## InGaZnO4 [R3m], -3% biaxial strain in the (11-20) plane
GAM results
remark: doubtful
harmonic average of the effective mass of holes over crystal directions: 1.263 m_e